monoclinic AlScCdS2Te2 (C2) by r²SCAN -> computed min. direct gap 2.156 eV
HfZr2TiO8 (C222), +3% biaxial strain in the (010) plane, other dimensions held by LDA -> energy relative to the unstrained structure 33.66 meV/atom, mean in-plane stress (negative in compression) 12.69 GPa